DFT results

According to transition-state theory on r2SCAN+rVV10, the reaction [C6H6N]* + GaMe3 → Me* + [C6H6N]GaMe2 (GaMe3 = trimethylgallium) at a full inhibitor layer of aniline (bound by aniline → C6H6N* + ½ H2; 4.5 per nm²), less one molecule per cell, on TiN(100) (clean surface) (1.78 nm² cell, gas at 10 Pa) (remark: not checked against measurements; with estimated vibrations) has a log10 of the site-normalised net rate (s⁻¹) at 150 °C, parallel reactions not considered of -11.4, a log10 of the site-normalised net rate (s⁻¹) at 250 °C, parallel reactions not considered of -8.2 and a log10 of the site-normalised net rate (s⁻¹) at 350 °C, parallel reactions not considered of -6.0.

According to transition-state theory on HSE06-D3(BJ)//r2SCAN+rVV10, the reaction [C2H3O2]* + Mo(PhEt)2 → [C2H3O2]Mo(PhEt)* + PhEt (Mo(PhEt)2 = bis(ethylbenzene)molybdenum) at a full inhibitor layer of acetic acid (bound by AcOH + OH* → C2H3O2* + H2O; 5.4 per nm²), less one molecule per cell, on a-Al2O3 (7.2 OH/nm²) (1.11 nm² cell, gas at 10 Pa) (remark: not checked against measurements; a higher saddle may lie on the way; an unconfirmed saddle; one patch of a glass that a learned potential made; the reference layer relaxed to a lower form; the slab has a lower form; with estimated vibrations) has a log10 of the site-normalised net rate (s⁻¹) at 150 °C, parallel reactions not considered of -13.2.

At the transition-state theory on ωB97M-V//r2SCAN+rVV10 level, the reaction O-[C3H9Si]* + Si(OH)(OtBu)3 → O-Si(OtBu)3* + [C3H9Si]OH (Si(OH)(OtBu)3 = tris(tert-butoxy)(hydroxy)silane) at a full inhibitor layer of (dimethylamino)trimethylsilane (bound by SiMe3(NMe2) + H* → SiC3H9* + C2H7N; 2.8 per nm²), less one molecule per cell, on a-SiO2 (4.1 OH/nm²) (1.45 nm² cell, gas at 10 Pa) (remark: not checked against measurements; a higher saddle may lie on the way; one patch of a glass that a learned potential made; the slab has a lower form; with estimated vibrations) shows a log10 of the site-normalised net rate (s⁻¹) at 150 °C, parallel reactions not considered of -30.1, a log10 of the site-normalised net rate (s⁻¹) at 250 °C, parallel reactions not considered of -25.1 and a log10 of the site-normalised net rate (s⁻¹) at 350 °C, parallel reactions not considered of -21.7.

At the transition-state theory on rev-vdW-DF2//r2SCAN+rVV10 level, the reaction Ru(EtCp)(NC4H4) → C11H12NRu* + H* (by C-H scission; Ru(EtCp)(NC4H4) = (ethylcyclopentadienyl)(pyrrolyl)ruthenium) at a full inhibitor layer of butanethiol (bound by BuSH → C4H9S* + ½ H2; 6.1 per nm²), less one molecule per cell, on clean Cu(111) surface (1.48 nm² cell, gas at 10 Pa) (remark: not checked against measurements; assumes that the H is carried off; with estimated vibrations) shows a log10 of the site-normalised net rate (s⁻¹) at 150 °C, parallel reactions not considered of -30.5, a log10 of the site-normalised net rate (s⁻¹) at 250 °C, parallel reactions not considered of -24.8 and a log10 of the site-normalised net rate (s⁻¹) at 350 °C, parallel reactions not considered of -20.8.

At the transition-state theory on optB88-vdW//r2SCAN+rVV10 level, the reaction MoCl5 → MoCl5* (between the inhibitors) at a full inhibitor layer of C6H6 (bound by C6H6 → C6H5* + ½ H2; 2.7 per nm²) on bare W(110) (1.48 nm² cell, gas at 10 Pa) (remark: not checked against measurements; each molecule is taken to wait as the bound ion; from a constrained structure, not a true saddle; the adsorbed precursor is ionized, so this holds only at about one per cell; the inhibitors move aside, over an unknown barrier; the product can fall back, so it assumes a further step that takes 1 s; the top may be a constrained point on the way into the layer; the top may be too high; with estimated vibrations) shows a log10 of the site-normalised net rate (s⁻¹) at 250 °C, parallel reactions not considered of -4.9 and a log10 of the site-normalised net rate (s⁻¹) at 400 °C, parallel reactions not considered of -2.5.

At the transition-state theory on r2SCAN+rVV10 level, the reaction Ru(tmm)(CO)3 → Ru(tmm)(CO)2* + CO* (Ru(tmm)(CO)3 = tricarbonyl(trimethylenemethane)ruthenium) at a full inhibitor layer of (tert-butyl)(dimethylamino)dimethylsilane (bound by SiMe2(tBu)(NMe2) → SiC8H20N* + ½ H2; 1.9 per nm²), less one molecule per cell, on clean Ru(0001) surface (1.57 nm² cell, gas at 10 Pa) (remark: not checked against measurements; an unconfirmed saddle; with estimated vibrations) shows a log10 of the site-normalised net rate (s⁻¹) at 150 °C, parallel reactions not considered of 4.2, a log10 of the site-normalised net rate (s⁻¹) at 250 °C, parallel reactions not considered of 4.2 and a log10 of the site-normalised net rate (s⁻¹) at 350 °C, parallel reactions not considered of 4.1.

At the transition-state theory on ωB97M-V//r2SCAN+rVV10 level, the reaction C3H3N2* + H* → imidazole at a full inhibitor layer of imidazole (bound by imidazole + OH* → C3H3N2* + H2O; 3.3 per nm²) on a-HfO2 (6.7 OH/nm²) (1.19 nm² cell) (remark: r2SCAN+rVV10 missed its lab check on layers' densities and losses; one patch of a glass that a learned potential made; other bonds change too; the loss may only thin the layer) shows a log10 of the site-normalised net rate (s⁻¹) at 150 °C, parallel reactions not considered of -6.0, a log10 of the site-normalised net rate (s⁻¹) at 250 °C, parallel reactions not considered of -1.4, a log10 of the site-normalised net rate (s⁻¹) at 350 °C, parallel reactions not considered of 1.7 and a log10 of the site-normalised net rate (s⁻¹) at 450 °C, parallel reactions not considered of 3.9.

According to transition-state theory on optB88-vdW//r2SCAN+rVV10, the reaction N-H* + NiCp2 → N-Ni(C5H5)* + CpH (NiCp2 = bis(cyclopentadienyl)nickel) on a-Si3N4 with an areal density of 4.3 per nm² for NH2 and 4.3 per nm² for NH (1.16 nm² cell, gas at 10 Pa) (remark: r2SCAN+rVV10 missed its lab check on sticking probabilities; a lower path may exist; a spin crossing wasn't calculated; its edge-sharing tetrahedra may be unusually reactive; one patch of a glass that a learned potential made; the slab has a lower form) has a log10 of the site-normalised net rate (s⁻¹) at 150 °C, parallel reactions not considered of -5.9, a log10 of the site-normalised net rate (s⁻¹) at 250 °C, parallel reactions not considered of -5.2, a log10 of the site-normalised net rate (s⁻¹) at 350 °C, parallel reactions not considered of -4.7 and a log10 of the site-normalised net rate (s⁻¹) at 450 °C, parallel reactions not considered of -4.3.

According to transition-state theory on rev-vdW-DF2//r2SCAN+rVV10, the reaction Ru(acac)2(CO)2 → Ru(acac)(CO)2* + acac* (Ru(acac)2(CO)2 = bis(acetylacetonato)dicarbonylruthenium) on bare Mo(110) (1.54 nm² cell, gas at 10 Pa) (remark: this method missed its lab check on sticking probabilities; a higher saddle may lie on the way; a lower path may exist; a structure isn't fully relaxed; an unconfirmed saddle; the adsorbed molecule has a nearly broken bond; the saddle may be that of another motion; with estimated vibrations) has a log10 of the site-normalised net rate (s⁻¹) at 150 °C, parallel reactions not considered of 4.1, a log10 of the site-normalised net rate (s⁻¹) at 250 °C, parallel reactions not considered of 4.1, a log10 of the site-normalised net rate (s⁻¹) at 350 °C, parallel reactions not considered of 4.0 and a log10 of the site-normalised net rate (s⁻¹) at 450 °C, parallel reactions not considered of 3.9.

At the transition-state theory on r2SCAN+rVV10 level, the reaction Hf(NMe2)4 → C8H23HfN4* + H* (by C-H scission; Hf(NMe2)4 = tetrakis(dimethylamido)hafnium) at a full inhibitor layer of aniline (bound by aniline → C6H6N* + H*; 4.5 per nm²), less one molecule per cell, on bare C54 TiSi2(001) surface (1.57 nm² cell, gas at 10 Pa) (remark: not checked against measurements; assumes that the H is carried off; other bonds change too; the inhibitors move aside, over an unknown barrier; the slab has a lower form; with estimated vibrations) shows a log10 of the site-normalised net rate (s⁻¹) at 150 °C, parallel reactions not considered of -20.3, a log10 of the site-normalised net rate (s⁻¹) at 250 °C, parallel reactions not considered of -17.8 and a log10 of the site-normalised net rate (s⁻¹) at 350 °C, parallel reactions not considered of -16.1.

At the transition-state theory on rev-vdW-DF2//r2SCAN+rVV10 level, the reaction Ru(EtCp)2 → C14H17Ru* + H* (by C-H scission, and then H2O leaves to the gas; Ru(EtCp)2 = bis(ethylcyclopentadienyl)ruthenium) at a full inhibitor layer of (dimethylamino)trimethylsilane (bound by SiMe3(NMe2) + H* → SiC3H9* + C2H7N; 2.7 per nm²) on amorphous MoO3 with an OH density of 4.1 nm⁻², as a model of native Mo oxide (1.46 nm² cell, gas at 10 Pa) (remark: not checked against measurements; from a constrained structure, not a true saddle; its electronic state is in doubt; one patch of a glass that a learned potential made; with estimated vibrations) shows a log10 of the site-normalised net rate (s⁻¹) at 150 °C, parallel reactions not considered of -15.1, a log10 of the site-normalised net rate (s⁻¹) at 250 °C, parallel reactions not considered of -12.4 and a log10 of the site-normalised net rate (s⁻¹) at 350 °C, parallel reactions not considered of -10.5.